Calculated properties

Crystal	Case	Method	Remark	Result
bilayer PtS2 (antiparallel, AbC AcB stacking)	biaxially strained by +4%, stacking written from the bottom layer up, anion sites capitalized	HSE06-D3(BJ) on r2SCAN+rVV10 geometries	not checked against measurements	electrostatic potential step Δφ across the slab (vacuum above minus below) 97.5 mV
parallel bilayer of ZrSe2 on GaSe midway between AbbA BcA and AbbA CaB stacking	stacking listed bottom to top, anions in uppercase, layers strained to a common in-plane lattice constant	optB86b-vdW	not checked against measurements	electrostatic potential step Δφ across the slab (vacuum above minus below) -77.0 mV
bilayer of α-In2Se3 (fourfold side down) in AbBcA AcCbA stacking	stacking sequence read from the bottom up, capital letters denote anions	HSE06-D3(BJ) on r2SCAN+rVV10 geometries	not checked against measurements; a layer's own planes slip at some shifts, so it may keep its form only by symmetry	electrostatic potential step Δφ across the slab (vacuum above minus below) -2783.8 mV
antiparallel bilayer of PtS2 on HfS2 midway between AbC AcB and AbC BaC stacking	stacking listed bottom to top, anions in uppercase, layers strained to a common in-plane lattice constant	optB86b-vdW	not checked against measurements	electrostatic potential step Δφ across the slab (vacuum above minus below) -69.8 mV
a bilayer of PtSSe (S-Pt-Se from the bottom) on H-MoTe2 in AbA BcA stacking	sites lettered from the bottom, anions in capitals, strained to a common lattice	rev-vdW-DF2	not checked against measurements	electrostatic potential step Δφ across the slab (vacuum above minus below) 161.5 mV; ω_shear (rigid layers) 21.3 1/cm; layer-breathing mode (LBM) frequency for rigid layers 28.1 1/cm
parallel bilayer of H-WTe2 on H-MoTe2 midway between AbA BcB and AbA CaC stacking	stacking listed bottom to top, anions in uppercase, layers strained to a common in-plane lattice constant	optB86b-vdW	not checked against measurements	electrostatic potential step Δφ across the slab (vacuum above minus below) 37.3 mV
bilayer of GaSe-type In2SSe (Se-In-In-S from the bottom) on InSe midway between AbbA BccB and AbbA CaaC stacking	stacking listed bottom to top, anions in uppercase, layers strained to a common in-plane lattice constant	optB86b-vdW	not checked against measurements	electrostatic potential step Δφ across the slab (vacuum above minus below) -232.4 mV
stack of two α-In2Se3-type Ga2S3 quintuple layers in the AcBbA BcCaB configuration with their tetrahedrally coordinated sides toward the van der Waals gap	stacking sequence read from the bottom up, capital letters denote anions	rev-vdW-DF2	not checked against measurements	electrostatic potential step Δφ across the slab (vacuum above minus below) -12.3 mV; ω_shear (rigid layers) 15.4 1/cm; layer-breathing mode (LBM) frequency for rigid layers 28.7 1/cm; mean on-site electrostatic potential of the top layer with respect to that of the bottom layer -13.0 mV
vdW heterojunction of 1L PtS2 on 1L GaS with antiparallel AbbA-AcB stacking order	stacking listed bottom to top, anions in uppercase, layers strained to a common in-plane lattice constant	optB86b-vdW	not checked against measurements	electrostatic potential step Δφ across the slab (vacuum above minus below) -70.3 mV
untwisted (0°) bilayer of SnS2 atop HfS2 with the bottom-to-top stacking sequence AbC BcA	stacking listed bottom to top, anions in uppercase, layers strained to a common in-plane lattice constant	rev-vdW-DF2	not checked against measurements	electrostatic potential step Δφ across the slab (vacuum above minus below) -78.3 mV; ω_shear (rigid layers) 13.4 1/cm; layer-breathing mode (LBM) frequency for rigid layers 31.8 1/cm
8-layer stack of BN in Ab Bc Ca Ab Bc Ca Ab Bc stacking	stacking sequence read from the bottom up, capital letters denote anions	HSE06-D3(BJ) on r2SCAN+rVV10 geometries	not checked against measurements	electrostatic potential step Δφ across the slab (vacuum above minus below) 820.8 mV; vertical 2D polarization (up is positive) 7.268 pC/m
a 4-layer stack of WS2 in AbA BcB CbC AcA stacking	sites lettered from the bottom, anions in capitals	HSE06-D3(BJ) on r2SCAN+rVV10 geometries	not checked against measurements	electrostatic potential step Δφ across the slab (vacuum above minus below) 0.0 mV; vertical 2D polarization (up is positive) 0.000 pC/m
antiparallel bilayer of MoSe2 on WSe2 in AbA AcA stacking	stacking listed bottom to top, anions in uppercase, layers strained to a common in-plane lattice constant	HSE06-D3(BJ) on r2SCAN+rVV10 geometries	not checked against measurements	electrostatic potential step Δφ across the slab (vacuum above minus below) -10.8 mV
antiparallel bilayer of GaSe-type AlS on H-MoTe2 in AbA CbbC stacking	stacking listed bottom to top, anions in uppercase, layers strained to a common in-plane lattice constant	rev-vdW-DF2	not checked against measurements	electrostatic potential step Δφ across the slab (vacuum above minus below) 84.0 mV; ω_shear (rigid layers) 14.6 1/cm; layer-breathing mode (LBM) frequency for rigid layers 31.2 1/cm
antiparallel bilayer of CdBr2 on InSe midway between AbbA BaC and AbbA CbA stacking	stacking listed bottom to top, anions in uppercase, layers strained to a common in-plane lattice constant	optB86b-vdW	not checked against measurements	electrostatic potential step Δφ across the slab (vacuum above minus below) 59.2 mV
bilayer of WSSe (Se-W-S from the bottom) on MoSSe (Se-Mo-S from the bottom) in AbA BaB stacking	stacking listed bottom to top, anions in uppercase, layers strained to a common in-plane lattice constant	optB86b-vdW	not checked against measurements	electrostatic potential step Δφ across the slab (vacuum above minus below) -1345.1 mV; ω_shear (rigid layers) 18.2 1/cm; layer-breathing mode (LBM) frequency for rigid layers 31.4 1/cm